With r²SCAN, we obtain for Sc2Rh5B2Sb (P4/mbm) a formation energy of -0.9 eV per atom. Calculations on ScRuIrIn (Pmmm) with r²SCAN yield a formation energy of -0.6 eV per atom. With r²SCAN, we obtain for Ti5CrRu4 intermetallic (#123) a formation energy of -0.7 eV per atom. Calculations on Ta2VIr intermetallic (#131) with r²SCAN yield a formation energy of -0.5 eV per atom. With r²SCAN, we obtain for BaAg2Sn3 (P6/mmm) a formation energy of -0.3 eV per atom. Calculations on rubidium potassium plutonium oxide (Rb3K2PuO6) (#12) with r²SCAN yield a formation energy of -2.1 eV per atom. With r²SCAN, we obtain for ScTiNiCu intermetallic (#216) a formation energy of -0.2 eV per atom. Calculations on Hf5AuZn4 intermetallic (#123) with r²SCAN yield a formation energy of -0.3 eV per atom. Calculations on Cr(NH3)4ICl2 (C2/m) with r²SCAN+U+rVV10 yield a formation energy of -0.7 eV per atom. With r²SCAN, we obtain for La2Ir3InGa4 intermetallic (#115) a formation energy of -0.7 eV per atom. With r²SCAN, we obtain for La3SnGe (Fmmm) a formation energy of -0.8 eV per atom. Calculations on LaTiIr intermetallic (#129) with r²SCAN yield a formation energy of -0.7 eV per atom. With r²SCAN, we obtain for CaSO3 (Ama2) a formation energy of -2.3 eV per atom. Measurements on CaSO3 (phase not stated) find a formation enthalpy of -2.396 eV/atom (298 K). Calculations on Ba3Pd4Ga4 intermetallic (#217) with r²SCAN yield a formation energy of -0.7 eV per atom. Calculations on Pt5PbSi (P4/mmm) with r²SCAN yield a formation energy of -0.4 eV per atom. With r²SCAN, we obtain for yttrium zirconium germanide (YZrGe) (#129) a formation energy of -0.8 eV per atom.